{"compound": "HgPt", "space_group": "P4/mmm", "method": "r2SCAN meta-GGA", "formation energy from the elements [eV/atom]": 0.0}
{"compound": "MgCr2O9P2", "space_group": "Pnma", "method": "r2SCAN+U", "formation energy from the elements [eV/atom]": -2.6}
{"compound": "KLiV2Si4O12", "space_group": "C2/m", "method": "r2SCAN+U", "formation energy from the elements [eV/atom]": -2.9}
{"compound": "β-TaON", "space_group": "P2_1/c", "method": "r2SCAN meta-GGA", "formation energy from the elements [eV/atom]": -2.2}
{"compound": "La3CaC6", "space_group": "C2", "method": "r2SCAN meta-GGA", "formation energy from the elements [eV/atom]": -0.2}
{"compound": "BiNF", "space_group": "R3m", "system": "spin-restricted", "method": "r2SCAN+rVV10", "formation energy from the elements [eV/atom]": -0.5}
{"compound": "HfNiNa2O4", "space_group": "P2/m", "method": "r2SCAN meta-GGA", "formation energy from the elements [eV/atom]": -2.4}
{"compound": "BaSr2As2O8", "space_group": "R-3m", "method": "r2SCAN meta-GGA", "formation energy from the elements [eV/atom]": -2.5}
{"compound": "Sr2SiB2O7", "space_group": "P-42_1m", "method": "r2SCAN meta-GGA", "formation energy from the elements [eV/atom]": -3.0}
{"compound": "W4PCl11", "space_group": "C2/m", "method": "r2SCAN+U+rVV10", "formation energy from the elements [eV/atom]": -0.9}
{"compound": "Ti4O5N2", "space_group": "P-1", "method": "r2SCAN meta-GGA", "formation energy from the elements [eV/atom]": -2.7}
{"compound": "NbNaO2", "space_group": "P6_3/mmc", "method": "r2SCANh", "formation energy from the elements [eV/atom]": -2.5}
{"compound": "TaCsB2O6", "space_group": "Pmn2_1", "method": "r2SCAN meta-GGA", "formation energy from the elements [eV/atom]": -2.8}
{"compound": "MgAs4", "space_group": "P4_12_12", "method": "r2SCAN meta-GGA", "formation energy from the elements [eV/atom]": -0.3, "measured": "formation enthalpy -126 kJ/mol (298 K)"}
{"compound": "SnRb3Cs2P3", "space_group": "P2_1/c", "method": "r2SCAN+rVV10", "formation energy from the elements [eV/atom]": -0.5}
{"compound": "Pt2Fe2O7", "space_group": "P2_1/c", "method": "r2SCAN+U", "formation energy from the elements [eV/atom]": -1.2}